Calculated properties

| Crystal | Theory | Remark | Activation energy from the adsorbed reactant [eV] |
|---|---|---|---|
| CH₂CH(C)O(ads) → CH₂CHO(ads) + C(ads) on Mo(321) | optB88-vdW//rev-vdW-DF2 | the same calculation in rev-vdW-DF2 missed its lab check | 0.58 |
| CH₃NC(CH₃)O(ads) → CH₃C(O)NCH₂(ads) + H(ads) on the Ru(101̄5) surface | r2SCAN+rVV10//rev-vdW-DF2 | the same calculation in rev-vdW-DF2 missed its lab check | 0.77 |